a free-standing (111) film of 2 cation layers cut from monoclinic (P21/c) HfO2, in-plane lattice relaxed, with areas as cut, bare by r²SCAN+rVV10 (remark: this method missed its lab check; the film left that phase as it relaxed, and what it became depends on the search) => relative change in interlayer spacing from the bulk value for cation layers 1 and 2 (layer 1 at the surface, mean of the two faces) 8.5 %
slab model of the orthorhombic Pca21 ZrO2 (011) surface (free-standing, 12 cation layers), c-axis polarization, 38 Å² cell, 3 H2O added to each surface, 1 H⁺ relocated from the positively poled to the negatively poled surface by r²SCAN+rVV10 (remark: not checked against measurements) => bulk-referenced out-of-plane strain between cation planes 1 and 2 (labeled from the face with positive bound polarization charge) -6.8 %, bulk-referenced out-of-plane strain between cation planes 2 and 3 (labeled from the face with positive bound polarization charge) 3.1 %, bulk-referenced out-of-plane strain between cation planes 3 and 4 (labeled from the face with positive bound polarization charge) -1.0 %, bulk-referenced out-of-plane strain between cation planes 4 and 5 (labeled from the face with positive bound polarization charge) 0.3 %, bulk-referenced out-of-plane strain between cation planes 5 and 6 (labeled from the face with positive bound polarization charge) -0.3 %, bulk-referenced out-of-plane strain between cation planes 6 and 7 (labeled from the face with positive bound polarization charge) 0.1 %
slab model of the orthorhombic Pca21 Hf0.5Zr0.5O2 (101) surface (free-standing, 8 cation layers), polar along c, Hf and Zr ordered in alternate layers, after adsorption of 4 H2O on each face of the 37 Å² cell by r²SCAN+rVV10 (remark: not checked against measurements; it may have no barrier to the lower form; only metastable) => bulk-referenced out-of-plane strain between cation planes 1 and 2 (labeled from the face with positive bound polarization charge) -6.3 %, bulk-referenced out-of-plane strain between cation planes 2 and 3 (labeled from the face with positive bound polarization charge) 2.1 %, bulk-referenced out-of-plane strain between cation planes 3 and 4 (labeled from the face with positive bound polarization charge) 1.6 %, bulk-referenced out-of-plane strain between cation planes 4 and 5 (labeled from the face with positive bound polarization charge) 0.7 %, bulk-referenced out-of-plane strain between cation planes 5 and 6 (labeled from the face with positive bound polarization charge) 1.2 %, bulk-referenced out-of-plane strain between cation planes 6 and 7 (labeled from the face with positive bound polarization charge) 1.0 %